DFT results

ordered Mg0.5Cd0.5S in Cmmm, no. 65 was studied in r2SCAN+rVV10, where its V/N equals 24.7 A^3/atom.

Within HSEsol, K3P7 in R3m is found to have a V/N of 30.6 A^3/atom.